Computed values

| crystal | space group | method | calculated band-gap energy [eV] |
|---|---|---|---|
| Na2V3SeS6 | Amm2 | HSE06 hybrid DFT | 0.9 |
| Ag2Cr3NbS8 | P2/m | HSE06 hybrid DFT | 0.9 |
| Ba3Pt2Ga2 | #71 | r2SCAN meta-GGA | 0.0 |
| Y11Ir4Zn9 | #65 | r2SCAN meta-GGA | 0.0 |
| KNaHfCl6 | P-31c | HSE06 hybrid DFT | 5.8 |
| C10H8ClN | #29 | r²SCAN+rVV10 | 3.1 |
| KZnAsCl6 | #149 | HSE06 hybrid DFT | 4.4 |
| C6H10Cl2N2 | C2/c | HSE06 hybrid DFT | 5.3 |